First-principles data

When NpMn2Ge2 in I4/mmm is calculated with r²SCAN, the magnitude of the spin contribution to the neptunium magnetic moment in the presence of SOC is 3.66 μ_B and the magnitude of the spin contribution to the manganese magnetic moment in the presence of SOC is 3.60 μ_B.

We ran r²SCAN on the 121Sb Mössbauer parameters of Sc4GeCSb in Cmcm and found that its Sb Mössbauer isomer shift with respect to InSb is 1.78 mm/s, its e²qQ for Sb is 3.23 mm/s, its antimony electric field gradient (Vzz) is -7.36 ×10²¹ V/m² and its ηQ(Sb) is 0.16.

We ran r2SCAN shifted to the HSE06 gap on Cm2SiO4(CO3) in P-1 and found that its absorption threshold for vertical transitions at α = 1 μm⁻¹ is 6.47 eV, its theoretical optical absorption onset relative to Eg is 0.08 eV, its absorption threshold for vertical transitions at α = 10 μm⁻¹ is 6.68 eV, its direct optical absorption coefficient α at λ = 589 nm is 0.00 per μm and its ideal solar cell efficiency for a 0.5 μm thick absorber with direct absorption only is 0.0 %.

When InSnBi2 in Fm-3m is calculated with r2SCAN+rVV10, the indium 5s density of states at the Fermi energy per eV per indium atom is 0.16, the indium 5p density of states at the Fermi energy per eV per indium atom is 0.38, the tin 5s density of states at the Fermi energy per eV per tin atom is 0.073, the tin 5p density of states at the Fermi energy per eV per tin atom is 0.46, the bismuth 6s density of states at the Fermi energy per eV per bismuth atom is 0.029 and the bismuth 6p density of states at the Fermi energy per eV per bismuth atom is 0.67.

When KBiW2O8 in C2/c is calculated with r²SCAN, the electron effective mass along [010] is 1.3 m0, the me*[100] is 1.8 m0 and the conduction-band effective mass normal to the (001) plane is 2.0 m0.

When Ba2MgPtO6 in Fm-3m is calculated with r²SCAN, the Re εr at 633 nm wavelength is 0.69 and the ε2 at 633 nm is 2.4.

We ran r²SCAN on Ca4PuH10 in R-3m and found that its net spin moment is 0.40 Bohr magnetons per atom.

When Ca2Ir4AlSi3 in P-4m2 is calculated with r²SCAN (remark: metallic, and in good metals electrons carry most of the heat), the Pugh ratio (K/G) is 2.64, the P-wave velocity VP is 5.07 km s⁻¹, the shear wave velocity is 2.55 km s⁻¹, the average elastic wave velocity vm is 2.85 km s⁻¹, the ΘD is 331 K and the minimum lattice thermal conductivity κ_min is 0.86 W m-1 K-1.